Compound & Case & Functional & Remark & Adlayer thickness from the outermost atom of the uncoated surface to that of the adsorbates, disregarding hydrogen [Å] \\
\hline
clean Pd(111) & ordered monolayer of the amine C4H11N (R-NH2 → RNH2*, R = butyl), coverage 5.09 molecules nm⁻², 1 per surface cell & rev-vdW-DF2 & this kind of calculation missed its lab check; r2SCAN+rVV10's magnetism here may be an artefact & 6.6 \\
tetragonal W$_{2}$N of β-Mo$_{2}$N type, bare (001) surface & ordered monolayer of the amine C4H11N (R-NH2 → RNH2*, R = butyl), coverage 5.46 molecules nm⁻², 1 per surface cell & rev-vdW-DF2 & this kind of calculation missed its lab check & 6.8 \\
bare tetragonal SrTiO3(001), SrO-ended & ordered monolayer of the thiol C10H5F17S (R-SH → RS* + H*, R = 1H,1H,2H,2H-perfluorodecyl, H* on a surface anion), coverage 1.65 molecules nm⁻², 1 per surface cell & rev-vdW-DF2 & this kind of calculation missed its lab check & 8.7 \\
clean Au(111) & ordered monolayer of the amine C10H6F17N (R-NH2 → RNH2*, R = 1H,1H,2H,2H-perfluorodecyl), coverage 3.43 molecules nm⁻², 1 per surface cell & rev-vdW-DF2 & this kind of calculation missed its lab check; without the herringbone reconstruction & 13.4 \\
clean Ir(111) & ordered monolayer of the alcohol C8H18O (R-OH → RO* + ½ H2, R = octyl), coverage 5.24 molecules nm⁻², 1 per surface cell & rev-vdW-DF2 & this kind of calculation missed its lab check & 10.6 \\
uncoated NiAl(110) substrate & ordered monolayer of the thiol C4H10S (R-SH → RS* + ½ H2, R = butyl), coverage 3.46 molecules nm⁻², 2 per surface cell & rev-vdW-DF2 & this kind of calculation missed its lab check & 4.9 \\
bare Mo(110) & ordered monolayer of the carboxylic acid C12H22O2 (R-COOH → RCOO* + ½ H2, R = undec-10-enyl), 3.58 molecules per nm², 1 per cell & rev-vdW-DF2 & this kind of calculation missed its lab check; a carboxylate has bent over, and binds through its carbon too & 11.0 \\
clean Rh(111) & ordered monolayer of the carboxylic acid C12H22O2 (R-COOH → RCOO* + ½ H2, R = undec-10-enyl), coverage 4.02 molecules nm⁻², 1 per surface cell & rev-vdW-DF2 & this kind of calculation missed its lab check & 12.7 \\
4H-SiC(0001) surface with 1 ML OH (one per outermost Si atom) & ordered monolayer of the aminosilane C16H34F3NSi (O-H* + R-SiMe2(NMe2) → O-SiMe2R* + HNMe2, R = 12,12,12-trifluorododecyl), coverage 3.05 molecules nm⁻², 1 per surface cell & rev-vdW-DF2 & this kind of calculation missed its lab check; on the hexagonally stacked one of this polytype's two terraces; the reference surface relaxed to a lower form & 13.2 \\
clean rutile TiO$_{2}$(110) slab & ordered monolayer of the thiol C12H10S (R-SH → RS* + H*, R = biphenyl-4-yl, H* on a surface anion), coverage 5.23 molecules nm⁻², 2 per surface cell & rev-vdW-DF2 & this kind of calculation missed its lab check; sensitive to the slab's thickness; not every molecule is bonded to the surface; protons moved, so the layer isn't quite the equation's product & 10.5 \\
clean Ta(110) & ordered monolayer of the phosphonic acid C6H2F5O3P (R-PO(OH)2 → RPO3H* + ½ H2, R = pentafluorophenyl), coverage 3.72 molecules nm⁻², 2 per surface cell & rev-vdW-DF2 & this kind of calculation missed its lab check & 8.5 \\
uncoated RuAl(110) substrate & ordered monolayer of the carboxylic acid C11H5F17O2 (R-COOH → RCOO* + ½ H2, R = 1H,1H,2H,2H-perfluorodecyl), coverage 2.66 molecules nm⁻², 1 per surface cell & rev-vdW-DF2 & this kind of calculation missed its lab check; r2SCAN+rVV10's magnetism here may be an artefact & 12.5 \\
bare rutile SnO2(110) & ordered monolayer of the phosphonic acid C11H25O3P (R-PO(OH)2 → RPO3H* + H*, R = undecyl, H* on a surface anion), 3.11 molecules per nm², 2 per cell & rev-vdW-DF2 & this kind of calculation missed its lab check; sensitive to the slab's thickness; a proton has passed between the heads, so the equation gives their average form & 10.0 \\
clean Ti(0001) & ordered monolayer of the thiol C10H5F17S (R-SH → RS* + ½ H2, R = 1H,1H,2H,2H-perfluorodecyl), coverage 2.25 molecules nm⁻², 1 per surface cell & rev-vdW-DF2 & this kind of calculation missed its lab check; r2SCAN+rVV10's magnetism here may be an artefact; without spin, though the layer may be magnetic & 10.7 \\
uncoated RuO$_{2}$(110) substrate & ordered monolayer of the sulfonic acid C4H10O3S (R-SO3H → RSO3* + H*, R = butyl, H* on a surface anion), coverage 2.55 molecules nm⁻², 1 per surface cell & rev-vdW-DF2 & this kind of calculation missed its lab check; r2SCAN+rVV10's magnetism here may be an artefact; without spin, though the layer may be magnetic & 4.0 \\
pristine (10$\bar{1}$0) surface of wurtzite ZnO & ordered monolayer of the carboxylic acid C13H23F3O2 (R-COOH → RCOO* + H*, R = 12,12,12-trifluorododecyl, H* on a surface anion), coverage 2.39 molecules nm⁻², 2 per surface cell & rev-vdW-DF2 & this kind of calculation missed its lab check & 10.3 \\
clean rutile GeO$_{2}$(110) slab & ordered monolayer of the phosphonic acid C6H7O3P (R-PO(OH)2 → RPO3H* + H*, R = phenyl, H* on a surface anion), coverage 2.8 molecules nm⁻², 1 per surface cell & rev-vdW-DF2 & this kind of calculation missed its lab check; sensitive to the slab's thickness & 5.1 \\
clean Ag(111) & ordered monolayer of the phosphonic acid C4H11O3P (R-PO(OH)2 → RPO3* + H2, R = butyl), coverage 4.63 molecules nm⁻², 1 per surface cell & rev-vdW-DF2 & this kind of calculation missed its lab check & 6.8 \\
uncoated MgO(100) substrate & ordered monolayer of the amine C18H39N (R-NH2 → RNH2*, R = octadecyl), coverage 4.55 molecules nm⁻², 2 per surface cell & rev-vdW-DF2 & this kind of calculation missed its lab check & 20.1 \\
hydroxylated monoclinic HfO2(-111), with 2.3 terminal OH and 2.3 bridging OH per nm² & ordered monolayer of the silanetriol C18H40O3Si (O-H* + R-Si(OH)3 → O-Si(OH)2R* + H2O, R = octadecyl), 4.58 molecules per nm², 2 per cell & rev-vdW-DF2 & this kind of calculation missed its lab check; the silanes aren't cross-linked & 19.2 \\
bare TiN(100) & ordered monolayer of the phosphonic acid C11H26NO3P (R-PO(OH)2 → RPO3H* + ½ H2, R = 11-aminoundecyl), 4.48 molecules per nm², 2 per cell & rev-vdW-DF2 & this kind of calculation missed its lab check & 15.0 \\
uncoated AlN(10$\bar{1}$0) substrate & ordered monolayer of the amine C12H27N (R-NH2 → RNH2*, R = dodecyl), coverage 4.32 molecules nm⁻², 2 per surface cell & rev-vdW-DF2 & this kind of calculation missed its lab check; protons moved, so the layer isn't quite the equation's product & 13.3 \\